When the Sr–Si complex (Sr<sub>Hf</sub>–Si<sub>Hf</sub>) in hafnium(IV) oxide [Pca2<sub>1</sub>, orthorhombic] is calculated with HSE06 hybrid DFT (remark: the host may rearrange around Si_Hf–Sr_Hf(0); the host may rearrange around Sr_Hf(+2)), the binding energy of the complex (positive means attraction) for Fermi level at the host's own trapped hole's level is 0.41 eV.